{"formula": "Cu at the Rh(111)/α-quartz SiO2(0001) coincidence interface with O-terminated SiO2", "case": "lowest-energy site, one solute atom per 0.81 nm², 13:4 surface unit cell match, twist angle 13.9°, SiO2 strain -1.5% and -1.5%", "xc": "r2SCAN", "remark": "an idealized interface, with no sites tried inside the SiO2", "minimum Cu-Rh distance from the solute [Å]": 2.61, "minimum Cu-O distance from the solute [Å]": 3.01, "minimum Cu-Si distance from the solute [Å]": 3.42, "q_Bader of the Cu solute [e]": 0.28, "Cu solute Voronoi volume [Å^3]": 15.9}
{"formula": "Cu at the Rh(111)/TaN(0001) coincidence interface with Ta-terminated WC-type TaN", "case": "lowest-energy site, one solute atom per 1.00 nm², 16:13 surface unit cell match, twist angle 13.9°, TaN strain 1.5% and 1.5%", "xc": "r2SCAN", "remark": "an idealized interface, with no sites tried inside the TaN", "minimum Cu-Rh distance from the solute [Å]": 2.59, "q_Bader of the Cu solute [e]": 0.22, "magnetic moment of the Cu solute (Hirshfeld) [Bohr magnetons]": 0.00, "Cu solute Voronoi volume [Å^3]": 13.6}